DFT results

Calculations on a (0001)-oriented surface of rhombohedral antimony (slab thickness = 18.4 Å) with PBE (remark: doubtful: it includes the strain energy of another functional's geometry) yield an E_surf of 0.1 J m⁻².

Calculations on a (110)-oriented surface of MnTe (manganese telluride) [Fm-3m] (slab thickness = 3.9 Å) with PET-OMat-S (machine-learned potential) (remark: not the ground state) yield an E_surf of 0.4 J m⁻².

With PET-MAD-S 1.6 (machine-learned potential), we obtain for a (110)-oriented surface of cubic boron arsenide (slab thickness = 16.9 Å) an E_surf of 1.6 J m⁻².

Calculations on a (100)-oriented surface of Hf4AgIn intermetallic [C2/m] (slab thickness = 11.6 Å) with rSCAN (remark: doubtful: it includes the strain energy of another functional's geometry) yield an E_surf of 2.8 J m⁻².

Calculations on a (110)-oriented surface of B1 yttrium antimonide (slab thickness = 6.5 Å) with PBEsol yield an E_surf of 1.2 J m⁻².

Calculations on a (010)-oriented surface of chromium aluminum boride CrAlB3 [Cm] (slab thickness = 7.3 Å) with PET-OMat-S (machine-learned potential) yield an E_surf of 2.3 J m⁻².

With MACE-MPA-0 (machine-learned potential), we obtain for a (001)-oriented surface of chromium titanium sulfide Cr2TiS4 [C2/m] (slab thickness = 15.8 Å) an E_surf of 0.3 J m⁻².

Calculations on the (11-20) surface of GaBAs2 [R3m] (7.5 Å film) with PBE+D3(BJ) (remark: doubtful: it includes the strain energy of another functional's geometry) yield an E_surf of 0.7 J m⁻².

With LDA, we obtain for a (001)-oriented surface of B27 titanium monosilicide (slab thickness = 7.4 Å) an E_surf of 2.9 J m⁻².

Calculations on the (10-11) surface of Ni2Cu3 [R-3m] (4.4 Å film) with PET-OMat-S (machine-learned potential) yield an E_surf of 2.0 J m⁻².

Calculations on a (11-20)-oriented surface of β-sodium disulfide (slab thickness = 6.7 Å) with r2SCAN yield an E_surf of 0.5 J m⁻².

With PET-OMat-S (machine-learned potential), we obtain for a (100)-oriented surface of vanadium rhenium silicide VReSi4 [C2/m] (slab thickness = 11.5 Å) an E_surf of 2.2 J m⁻².

Calculations on a (110)-oriented surface of MgO (magnesium oxide) (slab thickness = 7.4 Å) with PBEsol yield an E_surf of 2.4 J m⁻². Experiment gives MgO (Fm-3m) a mean surface energy of 1 J/m² (298 K, in vacuum or inert gas).

With PBEsol, we obtain for the (100) surface of HfPtSi2 [Pmn21] (6.2 Å film) (remark: doubtful: it includes the strain energy of another functional's geometry) an E_surf of 1.4 J m⁻².

With LDA, we obtain for a (001)-oriented surface of GeSiN2O [P2_1] (slab thickness = 19.2 Å) (remark: doubtful: it includes the strain energy of another functional's geometry) an E_surf of 1.7 J m⁻².

Calculations on a (11-20)-oriented surface of CuAlTe2 (copper aluminum ditelluride) [R-3m] (slab thickness = 4.0 Å) with PET-MAD-S 1.6 (machine-learned potential) yield an E_surf of 0.0 J m⁻².

Calculations on a (100)-oriented surface of BAlN2 [Pmn2_1] (slab thickness = 12.7 Å) with PET-MAD-S 1.6 (machine-learned potential) yield an E_surf of 0.8 J m⁻².

Calculations on a (11-20)-oriented surface of CuPt-type PtAg (slab thickness = 6.9 Å) with PBEsol yield an E_surf of 1.8 J m⁻².

With RPBE, we obtain for a (100)-oriented surface of iron nickel boride FeNiB2 [Pmn2_1] (slab thickness = 7.7 Å) (remark: doubtful: it includes the strain energy of another functional's geometry) an E_surf of 2.9 J m⁻².

Calculations on a (11-20)-oriented surface of ordered In0.5Al0.5Bi [R-3m] (slab thickness = 6.4 Å) with PBE yield an E_surf of 0.4 J m⁻².

With PW91, we obtain for a (11-20)-oriented surface of wurtzite beryllium oxide (slab thickness = 10.8 Å) (remark: doubtful: it includes the strain energy of another functional's geometry) an E_surf of 1.4 J m⁻².

Calculations on a (010)-oriented surface of HfMo intermetallic [Cmmm] (slab thickness = 12.3 Å) with PBE yield an E_surf of 1.6 J m⁻².

With SevenNet-l3i5 (machine-learned potential), we obtain for the (010) surface of Ag2O3 [Fdd2] (6.5 Å film) an E_surf of 0.8 J m⁻².

Calculations on a (11-20)-oriented surface of AlCu intermetallic [R-3m] (slab thickness = 8.2 Å) with MACE-MPA-0 (machine-learned potential) yield an E_surf of 1.1 J m⁻².